Simulation summary

| Formula | Space group | Case | Functional | Result |
|---|---|---|---|---|
| In3AlSb4 | P-43m | - | a photovoltaic cell's simulation (drift-diffusion, with HSE06's gap and AMSET on r²SCAN's bands) | power conversion efficiency under 520 nm laser illumination 10.6 %; fill factor (FF) under a 520 nm laser 68 %; Jsc/Pin (520 nm laser) 419 mA/W; open-circuit voltage under 520 nm laser illumination 0.37 V |
| YAlSe3 | Pm | light: 520, lifetime: 1, gap: G0W0, bands: semilocal | a photovoltaic cell's simulation (drift-diffusion, with G0W0's gap and AMSET on r²SCAN's bands) | power conversion efficiency under 520 nm laser illumination 0.00 % |
| BeCdSn2P4 | I-4 | - | a photovoltaic cell's simulation (drift-diffusion, with HSE06's gap and AMSET on r²SCAN's bands) | power conversion efficiency under 520 nm laser illumination 40.6 %; fill factor (FF) under a 520 nm laser 85 %; Jsc/Pin (520 nm laser) 418 mA/W; open-circuit voltage under 520 nm laser illumination 1.15 V |
| AlGeTe | R-3m | - | a photovoltaic cell's simulation (drift-diffusion, with HSE06's gap and AMSET on r²SCAN's bands) | power conversion efficiency under 520 nm laser illumination 27.8 %; fill factor (FF) under a 520 nm laser 81 %; Jsc/Pin (520 nm laser) 415 mA/W; open-circuit voltage under 520 nm laser illumination 0.83 V |